First-principles data

We ran harmonic transition-state theory on rev-vdW-DF2 on the reaction Al(acac)Cl2* → AlCl2* + acac* on Al-terminated Ni2Al3(10-11) (acac: acetylacetonate) (remark: this method missed its lab check on barriers; DFT didn't follow the whole path) and found that its log10(k_f/s⁻¹) at 200 °C is 0.2, its log10(k_f/s⁻¹) at 300 °C is 2.5, its log10(k_f/s⁻¹) at 400 °C is 4.2, its 300 °C reverse rate constant per site at unit coverages, log10(k/s⁻¹) is 5.6 and its log10 of the fraction of gas-phase collisions with the surface that lead to reaction at 300 °C is 0.0.

We ran PBEsol ΔSCF on r²SCAN geometries on an O atom (bonded to 3 Hf at 2.06 to 2.36 Å and 1 Ti at 2.26 Å; 3.9 Å from the defect's centre; 3.1 Å into the monoclinic HfO2(001) from the electrode's outer plane) at Cl on C's site (0.8 Å into the electrode from the electrode's outer plane) in a stack of monoclinic HfO2(001) between Ti3AlC(001) electrodes (remark: atoms' shifts narrowly missed their lab check; one small model of the interface; includes a wider rearrangement of the stack; the stack's own moments are left out) and found that its O 1s binding energy shift with respect to the same atom without the defect is 0.23 eV, its O 1s initial-state shift referenced to the same atom without the defect is 0.32 eV and its final-state relaxation contribution to the O 1s BE shift vs. the same atom with no defect is -0.09 eV.

We ran RPBE//rev-vdW-DF2 on the elementary step Ta(N(CH3)2)5(NH3)* → Ta(N(CH3)2)4(NH3)* + N(CH3)2* on the N-terminated ε-TaN(10-11) surface (remark: this method puts whole depositions too far uphill) and found that its reaction energy with each species adsorbed separately is -1.96 eV.

We ran PBEsol on HSE06 geometries on the scandium–lithium complex (Sc_Ga–Li_Ga) in wurtzite GaN in P6_3mc, no. 186 (charge -1, spin 1/2, about C1 symmetry, nucleus: N with 3 Ga at 1.94 to 1.95 Å and 1 Li at 2.36 Å, with the most spin) and found that its a_iso(¹⁴N) is 16.1 MHz, its ¹⁴N anisotropic hyperfine constant b (A∥ = a + 2b) is 24.0 MHz, its ¹⁴N NQCC is 1.96 MHz and its integrated spin magnetization in the atom's Voronoi volume is 0.522 electrons.

We ran LAK on r²SCAN geometries on an O atom (bonded to 1 In, 1 Ga and 1 Zn; 3.17 Å from the defect) at an O vacancy holding two H (charge 0; as two H on metals; the missing O was bonded to 2 In and 1 Ga; nearest metals In at 1.8 Å, Ga at 2.0 Å, In at 2.9 Å, Zn at 3.1 Å and In at 3.3 Å) in a-In–Ga–Zn–O with cation ratio In:Ga:Zn = 3:1:1 (remark: such values missed their lab check; a learned potential made the glass; includes a lasting rearrangement of the glass) and found that its ¹⁷O QCC (C_Q) is 4.68 MHz.

We ran GGA-PBEsol on the vacancy–chlorine complex (V_O–Cl_O) in wurtzite BeO in P6_3mc, no. 186 (in the energetically most favorable arrangement on its migration route) (remark: a rival form or path lies close; not checked against measurements) and found that its relaxation volume ΔV_rel of the +1 charge state, Fermi energy at the valence band edge is 8.5 Å³ and its trace of the relaxation volume tensor for q = +1, E_F at the CBM is 16.2 Å³.

We ran r²SCAN+rVV10 on a shorted capacitor of polar (Pca21) HfO2 (111) between Ru(0001) electrodes (6 cation planes thick, hcp Ru strained to fit the film, abrupt single-domain model, polarization counted from cubic fluorite, polarized from bottom to top, with one O vacancy just above cation plane 4 from the bottom (by its place in the cubic fluorite), on a site that is fourfold in the bulk, one per 45 Å², neutral cell) (remark: not checked against measurements) and found that its uncorrected E_vac relative to O2 at 0 K is 6.75 eV, its defect-induced change in total Bader electron population of the bottom electrode's host atoms is 0.01 and its electrons transferred from defect to top-electrode atoms (Bader) is 0.04.

When Bi_5 on clean MgO(100) (no reaction with the surface) is calculated with r²SCAN+rVV10 (remark: this method missed its lab check; the flat form isn't level), the ΔE(upright or heaped − flat-lying) is -0.68 eV.